Formula; System; Functional; Remark; Electrostatic potential jump from the vacuum below to the vacuum above [mV]
SnSSe (S-Sn-Se from the top) on SnSe2 in the AbC CbA stacking; stacking written from the bottom layer up, anion sites capitalized, lattice mismatch fully accommodated by strain; optB86b-vdW; not checked against measurements; -320.1
a parallel bilayer of MgCl2 on ZrS2 midway between AbC AbC and AbC BcA stacking; sites lettered from the bottom, anions in capitals, strained to a common lattice; HSE06-D3(BJ) on r2SCAN+rVV10 geometries; not checked against measurements; 59.7